Simulation summary

surface reaction HCO* → CH* + O* over ZrSi2(021), Si-terminated, axes c < a < b | RPBE//rev-vdW-DF2 (remark: no saddle was found on the path) | Ea along the proposed path (from the adsorbed reactant) 0.71 eV
slab model of the orthorhombic Pca21 ZrO2 (101) surface (free-standing, 12 cation layers), polar axis [001], positive face: F⁻ added, negative face: O → F, 1 each per 37 Å² | r2SCAN+rVV10 (remark: not checked against measurements; rough, as the bare film leaves this phase) | ΔE_rxn per surface charge pair for bare slab + HF → modified slab + H2O -3.222 eV
interstitial hydrogen close to the interface of a HfO2/SiO2 bilayer on (001)-oriented Si0.75Ge0.25 biaxially strained to the Si lattice constant, d = 1.4 Å from interface 1 (upper Si0.75Ge0.25(001)/a-SiO2 interface) into amorphous SiO2, q = +1: 2 Si neighbours, q = -1: 1 Si neighbours | DFT-HSE06 (remark: one site in one model; its rebonding leaves an atom further out short of a bond) | total spin magnetic moment (q = -1) 0.00 μ_B | shortest bond length of the H atom, to Si, charge state -1 1.499 Å | intrinsic atomic orbital charge, H atom, q = -1 -0.19 e
Rh(100): cyclo[C(CH)CHCHCHCH]* → cyclo[C(C)CHCHCHCH]* + H* | harmonic transition-state theory on optB88-vdW//rev-vdW-DF2 (remark: the same calculation in rev-vdW-DF2 missed its lab check on barriers) | log10 of the rate constant of the forward reaction in s⁻¹ at 200 °C 7.6 | log10 of the rate constant of the forward reaction in s⁻¹ at 300 °C 8.6 | log10 of the rate constant of the forward reaction in s⁻¹ at 400 °C 9.3 | base-10 logarithm of the per-site reverse rate constant in s⁻¹ at 300 °C and unit coverages 7.4